According to HSE06 on r²SCAN geometries, an O atom (bonded to 2 In and 2 Ga; 3.37 Å from the defect) at an O vacancy (charge 0; the missing O was bonded to 2 In and 1 Ga; nearest metals Ga at 1.5 Å, In at 1.9 Å, In at 2.4 Å, In at 3.2 Å and Ga at 3.3 Å) in a-In-Ga-O (cation ratio In:Ga = 2:1) (remark: such values missed their lab check; a learned potential made the glass) has a ¹⁷O C_Q of 2.41 MHz.
According to r²SCAN+rVV10, the band of the umbrella of CH3 bonded to O (2 modes per cell) at the reacting site after the step Si-H* + SiPh(OMe)3 → Si-SiPh(OMe)2* + MeOH on Si(100)-(2×1), with one H on each dimer atom (1.2 nm² cell) (remark: the product may have lower forms) has a lowest harmonic normal-mode frequency within the band of 1460 cm⁻¹ and an upper end of the band's harmonic frequency range of 1466 cm⁻¹.
According to r²SCAN, Ir on Be's site in wurtzite BeO (space group P63mc) has an iridium Bader net charge at a total defect charge of -5 of -2.36 e.
At the HSE06 level, an Al atom occupying an In lattice site complexed with a N atom occupying an O lattice site in bixbyite indium(III) oxide (space group Ia-3) (charge +2, spin 1/2, on the In site with 6 O at a mean 2.19 Å, about C1 symmetry, nucleus: In with 6 O at 2.13 to 2.36 Å, 3.34 Å from the atom with the most spin) shows a CQ(¹¹⁵In) of 196 MHz, an EFG asymmetry (Vxx − Vyy)/Vzz of 0.39, a ∫(ρ↑ − ρ↓) dV over the atom's Voronoi cell of 0.010 electrons, a s-orbital spin population in the atom's PAW sphere of 0.003 electrons, a PAW-sphere p spin population of the atom of 0.005 electrons and a d contribution to the site's PAW-sphere spin magnetisation of 0.003 electrons.
At the r²SCAN level, W diffusion by exchange with a vacancy in OsAl (space group Pm-3m) (substitutional on the Al site, paired with V_Al) (remark: this method missed its lab check) shows an extrinsic diffusion activation energy (fixed vacancy concentration) of 5.74 eV.
At the HSE06 level, AsGaIn≡As• near Al2O3 on As-terminated In0.5Ga0.5As(001) (1.3 Å into the In0.5Ga0.5As from interface 1, the upper As-terminated (001) face of In0.5Ga0.5As against Al2O3, total charge 0, reaction: As-H + HCl → As-Cl + H2) (remark: one path at one site in one model; not checked against measurements) shows a reaction energy referenced to isolated reactants, with the products fully separated of 0.21 eV.
According to r²SCAN+rVV10, Ruddlesden-Popper Ba4Ti3O10 ((001) film at +2% biaxial strain, space group Fmm2, the ideal Ruddlesden-Popper cell's axes a ≤ b) (remark: not checked against measurements) has an average polar shift of Ti in the a direction of 0.152 Å, an average polar shift of Ti in the b direction of 0.152 Å, an average polar displacement of Ti along c of 0.000 Å and an ionic polarization calculated from formal charges of 23.6 μC/cm².
At the ωB97M-V//ωB97X-D3(BJ) level, gaseous Y(NEtMe)2(OH) (name: bis(ethylmethylamido)(hydroxo)yttrium) shows a N 2p weight in the hole orbital created by vertical ionization of 72 %, a H 1s weight in the hole orbital created by vertical ionization of 18 %, an Y 4d weight in the hole orbital created by vertical ionization of 4 % and an rms radius of the hole orbital for vertical ionization of 1.7 Å.
According to B3LYP-D4/C-PCM, the wet chemical oxidation of the Ge-Si bond in SiGe (cluster model GeH(OH)2-SiH3) by HO2⁻ in water (microsolvated by 3 additional H2O, c(etchant) = 1 mol/L, oxidation in multiple steps) (remark: this method missed its lab check; ωB97M-V's barriers for Ge and SiGe are far above those from measured etch rates) has a ΔG at 25 °C from the lower to the upper of the two points defining the ωB97M-V barrier of 34.1 kJ mol⁻¹.
According to r²SCAN on r²SCAN+rVV10 geometries, one CO2 molecule in GeS2 (amorphous) (at the bottleneck of one simulation cell, centered 1.87 Å from the nearest atom of the unperturbed glass, shortest guest–host contact O···S 2.87 Å) (remark: not checked against measurements; a learned potential made the glass; a structure isn't fully relaxed) has a migration energy Em (deepest site to the peak of the lowest-barrier path across the glass) of 0.76 eV.
According to ωB97X-D3(BJ), the transition state of the gas-phase protolysis Ru(Me-amd)2(CO)2 + N2H4 → Ru(Me-amd)(NH2NH)(CO)2 + HMe-amd (singlet path; HMe-amd: N,N'-dimethylacetamidine, Me-amd: N,N'-dimethylacetamidinate) has a Ru···N separation in the bond undergoing cleavage of 2.13 Å, a bond order (Mayer) of the Ru–N bond undergoing cleavage of 0.46, a H···N separation in the bond undergoing cleavage of 1.37 Å, a bond order (Mayer) of the H–N bond undergoing cleavage of 0.50, a distance between the Ru and N atoms of the bond being made of 2.12 Å and a MBO of the forming Ru–N bond of 0.65.
At the r²SCAN level, an O atom (bonded to 2 Ga and 1 Zn; 3.90 Å from the defect) at interstitial H (charge -1; as H on metal; nearest metals Zn at 1.7 Å, In at 1.9 Å, Zn at 2.5 Å, Ga at 2.9 Å and In at 3.2 Å) in a-In–Ga–Zn–O with cation ratio In:Ga:Zn = 5:1:3 (remark: not checked against measurements; a learned potential made the glass; usually not the lowest form at this charge; without the cell's charged background, about 0.2 eV higher per unit of positive charge; with the core hole its sign may differ) shows a ΔEB(O 1s, initial state) with respect to the pristine-film O average of 0.73 eV and an initial-state ΔBE(O 1s) vs. the same atom without the defect of 0.02 eV.
According to ωB97M-V/SMD//B3LYP-D4, the aqueous cleavage of the Si-O bond of Si(CH3)(OH)2-OSiH3 (a cluster model of a low-k organosilicate) by water (helped by acetic acid) (associative pathway, 3 additional explicit waters, etchant concentration 1 mol/L) (remark: this method missed its lab check) has a Δ‡G at 25 °C (greatest increase from the reactants or any preceding local minimum) of 94.6 kJ mol⁻¹, a base-10 logarithm of the per-bond Eyring rate in s⁻¹ at 25 °C and an etchant concentration of 1 mol L⁻¹ of -3.8 and a log k2 (Eyring, per bond, k2 in M⁻¹ s⁻¹, 25 °C, infinite dilution) of -3.8.
At the HSE06 level, one F atom replacing one O atom in amorphous In-Ga-Zn oxide (In:Ga:Zn atomic ratio 1:3:2) (site: O, original bonds: O–Ga 1.87 Å, O–Ga 1.87 Å, O–Ga 1.88 Å) (remark: a learned potential made the glass; not checked against measurements; one site in one model) shows a Fermi level, counted upwards from the conduction band minimum, at which the ion takes two electrons and parts into a neutral O vacancy and a distant ion (charge +1) of 0.42 eV.
According to r²SCAN-D4/SMD//B3LYP-D4, Si–O bond cleavage in SiF3-OSn(OH)3 (tin silicate cluster model) by HF2⁻ in aqueous solution (associative pathway, 3 additional explicit waters, etchant concentration 1 mol/L) (remark: this method missed its lab check; includes the metal's uptake of water; the metal may hold too few waters; forms with a further bridge, which can be much lower, were left out) has a Gibbs energy change ΔG for forming the prereaction complex from the separated reactants at 25 °C of -66.0 kJ mol⁻¹, a ΔG_TS1 vs. isolated reactants (Si–F bond making plus 2 H transfers, T = 25 °C) of -52.0 kJ mol⁻¹, a relative free energy ΔG of the adduct IM1 at 25 °C (separated reactants taken as zero) of -73.2 kJ mol⁻¹, a relative Gibbs energy of TS2 (2 H transfers, 25 °C, separated reactants = 0) of -58.1 kJ mol⁻¹, a free energy of intermediate 2 (an adduct) with respect to the isolated reactants at 25 °C of -70.3 kJ mol⁻¹ and a free energy of the third transition state (Si–O bond forming, hydrogen transfer) with respect to the isolated reactants at 25 °C of -48.7 kJ mol⁻¹.
According to optB88-vdW//rev-vdW-DF2, the reaction CH3CHCH2* → CH3CHCH* + H* on Al-terminated Ni2Al3(10-11) (remark: not checked against measurements) has a reaction energy with each species adsorbed separately of 0.35 eV.
At the binary-encounter-Bethe (BEB) theory on G0W0 levels//ωB97X-D3(BJ) level, gaseous HfCpCl3 (name: trichloro(cyclopentadienyl)hafnium) (remark: not checked against measurements) shows a total electron-impact ionization cross section at 10 eV of 0.00988 Å², a total electron-impact ionization cross section at 12 eV of 0.708 Å², a total electron-impact ionization cross section at 15 eV of 4.01 Å², a total electron-impact ionization cross section at 20 eV of 10.1 Å², a total electron-impact ionization cross section at 30 eV of 18.3 Å² and a total electron-impact ionization cross section at 50 eV of 24.6 Å².
At the GGA-PBEsol level, W5Si3 (space group I4/mcm) (W5Si3-type structure, in tension along [001], other stresses relaxed) (remark: past the first instability in r2SCAN) shows a true stress at 7.5% elongation of 18.2 GPa, a true stress at 10% elongation of 22.2 GPa, a true stress at 12.5% elongation of 24.8 GPa, a true stress at 15% elongation of 26.5 GPa, a true stress at 17.5% elongation of 28.1 GPa and a true stress at 20% elongation of 29.4 GPa.
At the RPBE level, interfacial Cl at coincident Cu(111)/W(110) (1 solute per 1.11 nm², 10:8 surface unit cell match, twist angle 5.3°, W strain -0.3% and -2.3%) (remark: the same calculation in r2SCAN missed its lab check; an idealized interface, with no sites tried inside the W; the conductor would break within itself first) shows a change in Griffith work of interfacial separation per solute atom (Rice-Wang, negative if embrittling), solute on the copper fracture surface of -3.16 eV.
At the r²SCAN level, C on O's site next to Ta on Hf's site in HfZrO4 (space group Pc) (polar orthorhombic phase, Hf and Zr in alternate (001) planes, charge +3, on the O site with 2 Hf at 2.04 to 2.13 Å and 1 Zr at 2.17 Å, atom: Ta with 6 O at 1.96 to 2.20 Å and 1 C at 2.04 Å, part of the defect) shows a ground-state Bader charge of Ta of 2.70 e.
According to PBEsol on HSE06 geometries, vanadium (V, which isn't a vacancy) on Zr's site in monoclinic ZrO2 (space group P21/c) (charge +2, spin 1/2, about C1 symmetry) (remark: a lower, rearranged state exists) has a total spin population on the O atoms of 1.03 electrons, a total spin population on the V atoms of -0.01 electrons and a total spin population on the Zr atoms of -0.03 electrons.
At the PBEsol on r²SCAN geometries level, Ca diffusion by exchange with a vacancy in molybdenum monocarbide (space group P-6m2) (substitutional on the Mo site, paired with V_Mo) (remark: the same calculation in r2SCAN missed its lab check) shows an extrinsic diffusion activation energy (fixed vacancy concentration) of 2.47 eV.
According to binary-encounter-Bethe (BEB) theory on G0W0 levels//ωB97X-D3(BJ), gaseous Si(OH)2(OMe) (name: dihydroxo(methoxo)silicon) (remark: this method missed its lab check) has a total electron-impact ionization cross section at the peak of 11.6 Å².
According to ωB97M-V//ωB97X-D3(BJ), the gas-phase dissociation SbMe2(OSiMe3) → SbMe(OSiMe3) + CH3 (remark: not checked against measurements) has a dissociation energy at 0 K of 2.54 eV.